{"compound": "adsorbate-free Ir (111) facet", "system": "surface Ir atom (bonded to 9 Ir, and to N of the adsorbate; 0.1 Å above the adsorbate-free surface's top heavy atom) beside reacted SiMe3(NHSiMe3) (split into C4H13NSi2 (on Ir) and 2 × CH3 (on Ir)), surface concentration Γ = 0.98 nm⁻²", "method": "r2SCAN ΔSCF on r2SCAN+rVV10 geometries", "remark": "its lab check passed, but had no case like this; other products may be lower", "core-level Ir 4f7/2 binding energy (from the Fermi level, calibrated to one measured line) [eV]": 60.78, "core-level Ir 4f7/2 binding-energy shift (relative to the substrate's own line) [eV]": -0.03, "initial-state part of the Ir 4f7/2 shift (relative to the substrate's own line) [eV]": -0.14, "final-state (screening) part of the Ir 4f7/2 shift (relative to the substrate's own line) [eV]": 0.11}